Computed values

compound & space group & theory & result \\
\hline
monoclinic Zr₂V₄Al₃N₃ & C2/c & r²SCAN & ⟨V_Bader⟩(Zr) 14.1 Å3; ⟨V_Bader⟩(V) 10.7 Å3; ⟨V_Bader⟩(Al) 17.4 Å3; ⟨V_Bader⟩(N) 10.4 Å3 \\
Mg2TiRh4Sn & P4/mmm & r²SCAN & ⟨V_Bader⟩(Mg) 5.0 Å3; ⟨V_Bader⟩(Ti) 9.5 Å3; ⟨V_Bader⟩(Rh) 20.9 Å3; ⟨V_Bader⟩(Sn) 16.6 Å3 \\
monoclinic Ni₂TeSe & Cm & r²SCAN & ⟨V_Bader⟩(Ni) 13.4 Å3; ⟨V_Bader⟩(Te) 28.8 Å3; ⟨V_Bader⟩(Se) 25.0 Å3 \\
monoclinic TlAgRe₂O₈ & C2/m & r²SCAN+rVV10 & ⟨V_Bader⟩(Tl) 27.2 Å3; ⟨V_Bader⟩(Ag) 18.1 Å3; ⟨V_Bader⟩(Re) 11.4 Å3; ⟨V_Bader⟩(O) 15.3 Å3 \\
hexagonal TaPtGa & P6₃/mmc & r²SCAN & ⟨V_Bader⟩(Ta) 14.0 Å3; ⟨V_Bader⟩(Pt) 20.8 Å3; ⟨V_Bader⟩(Ga) 12.4 Å3 \\
mcconnellite (CuCrO₂) & - & r²SCAN+U & ⟨V_Bader⟩(Cu) 14.2 Å3; ⟨V_Bader⟩(Cr) 7.6 Å3; ⟨V_Bader⟩(O) 10.9 Å3 \\
monoclinic CsFeZrSe₃ & P2₁/m & r²SCAN+rVV10 & ⟨V_Bader⟩(Cs) 36.3 Å3; ⟨V_Bader⟩(Fe) 13.6 Å3; ⟨V_Bader⟩(Zr) 13.8 Å3; ⟨V_Bader⟩(Se) 32.7 Å3 \\
cubic Y₃ScO₆ & Ia-3 & r²SCAN & ⟨V_Bader⟩(Y) 12.8 Å3; ⟨V_Bader⟩(Sc) 8.9 Å3; ⟨V_Bader⟩(O) 15.7 Å3 \\
orthorhombic V₃W₂O₁₂ & Pbcn & r²SCAN+U & ⟨V_Bader⟩(V) 8.3 Å3; ⟨V_Bader⟩(W) 9.2 Å3; ⟨V_Bader⟩(O) 17.1 Å3 \\
hexagonal ZrNiC & P-62m & r²SCAN & ⟨V_Bader⟩(Zr) 11.6 Å3; ⟨V_Bader⟩(Ni) 11.2 Å3; ⟨V_Bader⟩(C) 11.5 Å3 \\
monoclinic Co₃Ni₄Ir & C2/m & r²SCAN & ⟨V_Bader⟩(Co) 10.5 Å3; ⟨V_Bader⟩(Ni) 10.7 Å3; ⟨V_Bader⟩(Ir) 15.4 Å3 \\
rhombohedral AgZn₈Ga₆ & R-3 & r²SCAN & ⟨V_Bader⟩(Ag) 19.7 Å3; ⟨V_Bader⟩(Zn) 15.9 Å3; ⟨V_Bader⟩(Ga) 17.7 Å3 \\
monoclinic C₁₆H₁₉I₃N₂ & C2/m & r²SCAN+rVV10 & ⟨V_Bader⟩(C) 10.0 Å3; ⟨V_Bader⟩(H) 6.6 Å3; ⟨V_Bader⟩(N) 11.6 Å3; ⟨V_Bader⟩(I) 49.2 Å3 \\
orthorhombic SmZn₂ & Imma & r²SCAN & ⟨V_Bader⟩(Sm) 20.4 Å3; ⟨V_Bader⟩(Zn) 20.6 Å3 \\
triclinic K₂GeO₂ & P-1 & r²SCAN & ⟨V_Bader⟩(K) 20.6 Å3; ⟨V_Bader⟩(Ge) 24.2 Å3; ⟨V_Bader⟩(O) 17.0 Å3 \\
tetragonal CaTiIr₂Al & I-4m2 & r²SCAN & ⟨V_Bader⟩(Ca) 13.2 Å3; ⟨V_Bader⟩(Ti) 10.6 Å3; ⟨V_Bader⟩(Ir) 31.2 Å3; ⟨V_Bader⟩(Al) 6.8 Å3 \\
tetragonal La₂NiAu₃Ge₄ & P-4m2 & r²SCAN & ⟨V_Bader⟩(La) 22.0 Å3; ⟨V_Bader⟩(Ni) 15.5 Å3; ⟨V_Bader⟩(Au) 23.6 Å3; ⟨V_Bader⟩(Ge) 17.9 Å3 \\
Ca5AgO6 & C2/m & r²SCAN & ⟨V_Bader⟩(Ag) 16.8 Å3; ⟨V_Bader⟩(Ca) 11.5 Å3; ⟨V_Bader⟩(O) 14.9 Å3 \\
Pt8Cu2Al & C2/m & r²SCAN & ⟨V_Bader⟩(Pt) 16.8 Å3; ⟨V_Bader⟩(Cu) 10.3 Å3; ⟨V_Bader⟩(Al) 4.8 Å3 \\
tetragonal UPSe & P4/nmm & r²SCAN & ⟨V_Bader⟩(U) 19.6 Å3; ⟨V_Bader⟩(P) 19.9 Å3; ⟨V_Bader⟩(Se) 25.9 Å3 \\
Fe4Pt5Ag & P4/mmm & r²SCAN & ⟨V_Bader⟩(Fe) 10.0 Å3; ⟨V_Bader⟩(Pt) 17.8 Å3; ⟨V_Bader⟩(Ag) 14.9 Å3 \\
orthorhombic SrHfO₃ & Imma & r²SCAN & ⟨V_Bader⟩(Sr) 16.4 Å3; ⟨V_Bader⟩(Hf) 9.7 Å3; ⟨V_Bader⟩(O) 14.1 Å3 \\
monoclinic Ba₆YCu₃O₁₁ & Cm & r²SCAN & ⟨V_Bader⟩(Ba) 24.1 Å3; ⟨V_Bader⟩(Y) 11.5 Å3; ⟨V_Bader⟩(Cu) 13.4 Å3; ⟨V_Bader⟩(O) 14.4 Å3 \\
tetragonal RbMnTe₂ & I-4m2 & r²SCAN+rVV10 & ⟨V_Bader⟩(Rb) 28.3 Å3; ⟨V_Bader⟩(Mn) 16.2 Å3; ⟨V_Bader⟩(Te) 46.7 Å3 \\
orthorhombic Rb₃Rh₂O₄ & Cmcm & r²SCAN & ⟨V_Bader⟩(Rb) 24.9 Å3; ⟨V_Bader⟩(Rh) 18.9 Å3; ⟨V_Bader⟩(O) 14.1 Å3 \\
orthorhombic Ti₂Ni₃Si₄ & Cmce & r²SCAN & ⟨V_Bader⟩(Ti) 10.1 Å3; ⟨V_Bader⟩(Ni) 12.9 Å3; ⟨V_Bader⟩(Si) 13.2 Å3 \\
monoclinic C₄H₄Li₂O₆ & P2₁/c & r²SCAN+rVV10 & ⟨V_Bader⟩(Li) 3.1 Å3; ⟨V_Bader⟩(H) 3.7 Å3; ⟨V_Bader⟩(C) 5.3 Å3; ⟨V_Bader⟩(O) 15.9 Å3 \\
monoclinic Nb₂CoAs & P2₁/m & r²SCAN & ⟨V_Bader⟩(Nb) 14.6 Å3; ⟨V_Bader⟩(Co) 14.3 Å3; ⟨V_Bader⟩(As) 18.4 Å3 \\
tetragonal Tl₂OsCl₆ & I4/mmm & r²SCAN+rVV10 & ⟨V_Bader⟩(Tl) 28.9 Å3; ⟨V_Bader⟩(Os) 13.4 Å3; ⟨V_Bader⟩(Cl) 26.0 Å3 \\
monoclinic KZnAsSe₃ & P2₁/m & r²SCAN+rVV10 & ⟨V_Bader⟩(K) 21.4 Å3; ⟨V_Bader⟩(Zn) 13.8 Å3; ⟨V_Bader⟩(As) 17.9 Å3; ⟨V_Bader⟩(Se) 33.7 Å3 \\
orthorhombic Y₃BS₂ & Fddd & r²SCAN & ⟨V_Bader⟩(Y) 15.1 Å3; ⟨V_Bader⟩(B) 25.1 Å3; ⟨V_Bader⟩(S) 27.4 Å3 \\
tetragonal Sr₂CoScAsO₃ & P4/nmm & r²SCAN & ⟨V_Bader⟩(Sr) 17.2 Å3; ⟨V_Bader⟩(Co) 13.5 Å3; ⟨V_Bader⟩(Sc) 8.6 Å3; ⟨V_Bader⟩(As) 24.2 Å3; ⟨V_Bader⟩(O) 15.4 Å3 \\